Compound; Case; Theory; Remark; Result
H adsorbed on clean Ag(111), coverage 27.8 nm⁻²; reaction H(g) → H(surface), surface area of 0.86 nm² per cell; r2SCAN+rVV10; "this method missed its lab check; a rebuilt layer, which a real surface needn't reach"; mean reaction energy (from zero up to this coverage) -2.00 eV
product complex (PC) for the ligand exchange InF₃(g) + SiH₂I₂(g) → InF₂I(g) + SiH₂FI(g); in the singlet electronic state; r2SCAN-D4//ωB97X-D3(BJ); not checked against measurements; enthalpy at 298 K relative to the separated reactants -199.6 kJ/mol
antipolar Pbca-Hf₀.₂₅Zr₀.₇₅O₂ with 6.25% of the host cations replaced by barium and 3.12% of the oxygen sites left vacant to compensate; zero external stress, random alloy modelled by one Zr₂₃Hf₇Ba₂O₆₂ SQS; HSE06 on r2SCAN+rVV10 geometries; not checked against measurements; computed band gap (counting any defect levels) 5.38 eV
monoclinic HfO₂; Y–S complex (Y_{Hf}–S_{O}), charge 0, spin 1/2, on the O site with 3 Hf at a mean 2.08 Å, about C1 symmetry, nucleus: Hf with 6 O at 2.07 to 2.19 Å and 1 S at 2.46 Å, 2.46 Å from the atom with the most spin; r2SCAN on HSE06 geometries; this charge is never the stable one; net spin on the atom (in its Voronoi cell) -0.002 electrons
silicon (111) surface terminated with one OH group per outermost atom; band of the bend of OH bonded to Hf and Si (2 modes per cell) at the reacting site after the step O-H* + HfCl4 → O-HfCl3* + HCl, in-plane cell area of 1.2 nm²; rev-vdW-DF2; "an idealized termination; the product may have lower forms"; harmonic wavenumber (intensity-weighted mean) 1013 cm-1
perovskite SrTiO₃/SrZrO₃ (001) superlattice; 2/2 SL, zero-stress cell, space group 26 (Pmc2₁), pseudocubic frame, a ≤ b; PBEsol on r2SCAN+rVV10 geometries; this method missed its lab check; "optical permittivity along a 5.04; optical permittivity along b 5.04; optical permittivity along c 5.21"
alpha-As₂Se₃; Ag at the As position (Ag_{As}), 4e site, 3-fold Se coordination, ⟨d⟩ = 2.42 Å; r2SCAN+rVV10 with HSE06 band edges; less sure for a partly filled d or f shell; "transition level above valence band (+2/0) 0.51 eV; transition level below conduction band (+2/0) 1.48 eV"
SiO₂(101) (α-cristobalite, 4.9 single silanols/nm²); "band of the bend of OH bonded to Si (mixed with the Si-O stretch of OH bonded to Si; motion of the slab's own bonds; the higher in wavenumber of 2 such; 4 modes per cell) at the reacting site before the step O-SiMe3* + Al2Me6 → O-Al2Me5* + SiMe4 (earlier: SiMe3(NMe2) binds at O-H and loses NMe2 as HNMe2), in-plane cell area of 1.6 nm²"; r2SCAN+rVV10; such values missed their lab check in r2SCAN+rVV10; "harmonic wavenumber of the band's lowest mode 964 cm-1; harmonic wavenumber of the band's highest mode 985 cm-1"
amorphous oxide of In and Zn in the atomic ratio 1:1; "O atom (bonded to 2 In and 2 Zn; 3.65 Å from the defect) at interstitial H (charge +1; as a hydroxyl; nearest metals Zn at 2.5 Å, Zn at 2.5 Å, In at 2.6 Å, Zn at 2.9 Å and Zn at 2.9 Å)"; HSE06 on r2SCAN geometries; "such values missed their lab check; a learned potential made the glass; the sign means little, as η is near 1"; quadrupole coupling C_Q of ¹⁷O 2.72 MHz
Mn at the Ir(111)/3C-SiC(111) coincidence interface with Si-terminated SiC; solute coverage 1 atom per 0.77 nm², 4:3 coincidence cell, 30° rotation, SiC strained 1.9% and 1.9%; DFT-r2SCAN; "this method missed its lab check; an idealized interface, with no sites tried inside the SiC; the conductor would break within itself first; includes a transfer of charge that parted faces wouldn't have"; "Rice-Wang change in the work of separation per solute atom (negative if embrittling) (solute on the SiC fracture surface) 1.25 eV; change in the work of separation per area (solute on the SiC fracture surface) 0.26 J/m²"
amorphous Al2O3 between TiN(001) electrodes; "O atom (bonded to 3 Al at 1.73 to 1.82 Å; 2.7 Å from the defect's centre; 3.8 Å into the amorphous Al2O3 from the electrode's outer plane) at interstitial O (1.9 Å into the amorphous Al2O3 from the electrode's outer plane) in a stack"; DFT-r2SCAN; "one small model of the interface; the stack has a lower, rebuilt form; includes a wider rearrangement of the stack"; "Bader charge of O (ground state) -1.73 e; gain of electrons on the atom with a core hole (in the bands within about 1 eV of the Fermi level) 0.00"
a bilayer of α-In2Se3-type In2Te3 (fourfold side down) in AbBcA BcCaB stacking; sites lettered from the bottom, anions in capitals; DFT (LDA); "not checked against measurements; rough, as the gap is nearly or fully closed; a layer's own planes slip at some shifts, so it may keep its form only by symmetry"; "interlayer spacing between the facing atomic planes 2.854 Å; electrostatic potential step (vacuum above minus below) -1497.9 mV; interlayer shear mode of rigid layers 15.7 cm-1; interlayer breathing mode of rigid layers 20.0 cm-1"